We ran PBE on MgSiO3 (space group C2/m) and found that its average electron effective mass is 0.38 m_0.
When AgBiMo2O8 (space group I-4) is calculated with r2SCAN, the average electron effective mass is 1.57 m_0.
We ran PBE on Sn2SiGeS8 (space group C2) (remark: doubtful) and found that its average electron effective mass is 0.45 m_0.
We ran r2SCAN on Ti2GeO6 (space group C2) (remark: doubtful) and found that its average electron effective mass is 1.91 m_0.